Solute In atoms in ZrC (zirconium carbide) in Fm-3m, no. 225 (element-rich limits at μ_i = μ_i(pure element) or where a vacancy formation energy reaches zero, other compounds neglected) was studied in PBEsol on r2SCAN geometries (remark: the same calculation in r2SCAN missed its lab check), where its activation energy for C-vacancy-mediated diffusion at equilibrium under Zr-rich conditions, referenced to the most stable site equals 3.28 eV and its equilibrium E_a for C-vacancy-assisted diffusion from the ground-state site, C-rich equals 5.41 eV.